Simulation summary

Formula, Symmetry, Method, Result
rocksalt lanthanum monoxide, No. 225, PBEsol, ω_ln 20.6 meV; clean-limit London penetration depth 37 nm; ξ_clean 234 nm; superconducting gap anisotropy on the Fermi surface 21 %; twice the first moment of the Eliashberg function α²F(ω) 363 meV²
rhombohedral Ac₂Cu₂Se, No. 166, PBEsol, ω_ln 6.7 meV; clean-limit London penetration depth 69 nm; ξ_clean 2037 nm; twice the first moment of the Eliashberg function α²F(ω) 47 meV²
rhombohedral Tl₅Se₃, No. 166, PBEsol, ω_ln 6.4 meV; clean-limit London penetration depth 77 nm; ξ_clean 667 nm; twice the first moment of the Eliashberg function α²F(ω) 44 meV²
hexagonal LiTc₃Pt₂, No. 187, PBEsol, ω_ln 18.8 meV; clean-limit London penetration depth 41 nm; ξ_clean 54 nm; superconducting gap anisotropy on the Fermi surface 96 %; twice the first moment of the Eliashberg function α²F(ω) 320 meV²; depairing current density J_d of the defect-free crystal 112 MA/cm²
L21 ScPd₂Al, -, PBEsol, ω_ln 9.2 meV; clean-limit London penetration depth 42 nm; ξ_clean 767 nm; superconducting gap anisotropy on the Fermi surface 114 %; twice the first moment of the Eliashberg function α²F(ω) 100 meV²
La2Th, I4/mmm, PBEsol, ω_ln 8.1 meV; clean-limit London penetration depth 52 nm; ξ_clean 160 nm; superconducting gap anisotropy on the Fermi surface 25 %; twice the first moment of the Eliashberg function α²F(ω) 56 meV²
tetragonal Hf₃Nb₄Ag, No. 123, PBEsol, ω_ln 14.2 meV; clean-limit London penetration depth 61 nm; ξ_clean 39 nm; superconducting gap anisotropy on the Fermi surface 50 %; twice the first moment of the Eliashberg function α²F(ω) 226 meV²
orthorhombic MgGa₂, No. 74, PBEsol, ω_ln 7.1 meV; clean-limit London penetration depth 35 nm; ξ_clean 164 nm; superconducting gap anisotropy on the Fermi surface 33 %; twice the first moment of the Eliashberg function α²F(ω) 142 meV²